DFT results

With LAK on r2SCAN geometries, we obtain for an In atom (bonded to 6 O; 3.02 Å from the defect) at interstitial H (charge -1; as a hydroxyl; nearest metals Zn at 2.3 Å, In at 2.6 Å, Zn at 2.9 Å, In at 2.9 Å and Ga at 2.9 Å) in InGaZnO<sub>4</sub> in a low-density amorphous state at 5.53 g/cm³ (remark: such values missed their lab check, which had only other elements; a learned potential made the glass; metals trap two of the electrons, and in HSE06 such forms are almost never as stable as charge +1) a quadrupole coupling C_Q of ¹¹⁵In of -250 MHz.
Calculations on an In atom (bonded to 5 O; to 6 O without the defect; 2.29 Å from the defect) at an O vacancy holding one H (charge +1; as H on metal; the missing O was bonded to 3 In; nearest metals In at 2.0 Å, In at 2.3 Å, In at 2.5 Å, Zn at 3.6 Å and In at 3.7 Å) in In-Ga-Zn oxide (amorphous, 3:1:2 metal atomic ratio) with LAK on r2SCAN geometries (remark: such values missed their lab check, which had only other elements; a learned potential made the glass) yield a quadrupole coupling C_Q of ¹¹⁵In of 232 MHz.
Calculations on an In atom (bonded to 6 O at 2.13 to 2.29 Å) (the higher in coupling of 2 such) in In<sub>2</sub>O<sub>3</sub> in the amorphous phase (defect-free, quenched sample 4) with HSE06 on r2SCAN geometries (remark: such values missed their lab check, which had only other elements; a learned potential made the glass) yield a quadrupole coupling C_Q of ¹¹⁵In of 196 MHz.